First-principles data

formula	space group	case	functional	remark	result
tetragonal HfMn4Ti6Zr	I4/mmm, no. 139	under 15 GPa	DFT-r2SCAN	-	a 4.156 Å; c lattice constant 19.48 Å; volumetric mass density 7.668 g/cm^3; nearest-neighbor distance averaged over all atoms 2.553 Å; minimum first-shell coordination distance d_min of Mn 2.456 Å; first-shell Mn bond distance (max.) 2.552 Å
orthorhombic CaLaPt2Si4	Amm2, no. 38	-	r2SCAN+rVV10	-	average DOS within approximately ±0.2 eV of the Fermi level 0.372 states/eV per atom
La2Pd4GaAl3	P-4m2	-3.6% uniaxial strain along [001]	r2SCAN+SOC	-	uniaxial stress (tension positive) -2.284 GPa
trigonal S2Se2SnV	P-3m1, no. 164	-	rev-vdW-DF2+SOC	-	average DOS within approximately ±0.2 eV of the Fermi level 0.297 states/eV per atom; largest single-site spin moment (m_max) 1.147 μB; maximum on-site orbital magnetic moment (absolute value) 0.012 μB
orthorhombic GeIn2S	Pmn21, no. 31	under 1.5 GPa	DFT-PBEsol	-	mean atomic volume 26.7 Å^3/atom
rhombohedral AlGa6P6Sb	R3m, no. 160	-	DFT-r2SCAN	-	formation energy -0.47 eV per atom
triclinic Cl2N3SSeV	P-1, no. 2	-	rev-vdW-DF2	doubtful	electron effective mass m* 3.96 m_0
Cu4Ag3Sn3	P3m1	-	DFT-PBEsol	-	reflectance at 589 nm 82.31 %; n at 589 nm 1.076; extinction coefficient k at 589 nm 4.475; n at 193 nm 0.800; extinction coefficient k at 193 nm 1.693
cubic CaSe4Sr3	Pm-3m, no. 221	under +3.38% shear between [110] and [001]	DFT-PBEsol	-	lowest optical phonon frequency at Γ (imaginary shown as negative) 64.11 1/cm; mean electronic dielectric constant ε∞ 5.535; mean long-wavelength refractive index 2.353
trigonal Al4AsGa2Sb5	P3m1, no. 156	-	DFT-PBEsol	-	bulk modulus B 56 GPa
TiCu2Ga5	I4/mmm	-0.5% biaxial strain in the (001) plane	PET-OMAD-S (machine-learned potential)	-	strain energy 0.259 meV per atom; ⟨σ∥⟩ (tension positive) -0.555 GPa
FeIrPtGa	F-43m	-	TM	-	net spin moment 0.88 μ_B/atom